gaseous TaOCl, name: chlorooxotantalum
functional: ωB97X-D3(BJ)
remark: a ground state's spin is unsure; lacks the spin-orbit correction
Hirshfeld charge on Ta: 0.53 e
Hirshfeld charge on O: -0.37 e
Hirshfeld charge on Cl: -0.15 e

gaseous Ta(O)H⁺, doublet, cation of: hydridooxotantalum
functional: ωB97X-D3(BJ)
remark: a ground state's spin is unsure
Hirshfeld charge on Ta: 1.26 e
Hirshfeld charge on O: -0.23 e
Hirshfeld charge on H: -0.03 e
spin population (Hirshfeld) of the tantalum atom: 1.02
spin population (Hirshfeld) of the oxygen atom: -0.02
spin population (Hirshfeld) of the hydrogen atom: 0.00

gaseous Ta(NtBu)(NH2)2⁻, singlet, anion of: diamido(tert-butylimido)tantalum
functional: ωB97X-D3(BJ)
Hirshfeld charge on Ta: 0.09 e
net charge on the tert-butylimido ligand from Hirshfeld population analysis: -0.55 e
stockholder (Hirshfeld) charge on each amido group: -0.27 e

gaseous TaCl4(acac)⁺, doublet, cation of: (acetylacetonato)tetrachlorotantalum
functional: ωB97X-D3(BJ)
Hirshfeld charge on Ta: 0.62 e
Hirshfeld q_min(Cl): -0.12 e
most positive stockholder (Hirshfeld) charge of any Cl atom: -0.03 e
q_Hirshfeld(acac): 0.68 e
spin population (Hirshfeld) of the tantalum atom: 0.00
min. Hirshfeld spin on one Cl atom: 0.00